DFT results

ScIrSb (Pnma) was studied in r²SCAN, where its volume per atom equals 19.4 Å^3/atom.
Within r2SCAN+U, Li2CrO3 (Immm) is found to have a largest site-resolved magnetic moment of 1.81 μ_B, a J$_s$ of 0.48 T, a magnitude of the spin polarization at the Fermi level of 100 % and an energy change from FM to the most stable non-FM ordering of 6 meV per magnetic atom.
Within r2SCAN+rVV10, orthorhombic SiP (Cmc21) is found to have a formation energy of -0.17 eV atom⁻¹. In experiments on SiP (Cmc21), the formation enthalpy is -62 kJ/mol (298 K, relative to white phosphorus).
LiCrS2 (P-3m1) was studied in r²SCAN, where its m*$_{DOS}$,e equals 3.24 m_e, its electron effective mass in the lightest direction equals 1.04 m_e, its heaviest principal electron mass equals 3.85 m_e, its energy of the next band above the CBM at the same k-point, relative to the CBM equals 0.09 eV, its m*$_{DOS}$,h equals 4.02 m_e and its lowest hole effective mass in any crystal direction equals 1.09 m_e.